First-principles data

w-aluminum nitride, pair made of substitutional Sc on the Al site and substitutional Li on the Al site (Sc$_{Al}$–Li$_{Al}$), charge 0, spin 1, about Cs symmetry, nucleus: N with 3 Al at 1.88 to 1.91 Å and 1 Li at 2.16 Å, with the most spin, mean of 2 alike; r²SCAN on HSE06 geometries; ¹⁴N quadrupole coupling constant e²qQ/h 4.89 MHz; Voronoi spin population of the atom 0.670 electrons
wurtzite gallium nitride in P6$_{3}$mc, hexagonal, pair made of a Be interstitial defect and substitutional P on the N site (Be$_{i}$–P$_{N}$), charge +1, spin 1/2, about Cs symmetry, nucleus: N with 4 Ga at 1.93 to 1.95 Å, 2.89 Å from the atom with the most spin; r²SCAN on HSE06 geometries (remark: this charge is never the stable one); ¹⁴N quadrupole coupling constant e²qQ/h -0.15 MHz; Voronoi spin population of the atom 0.072 electrons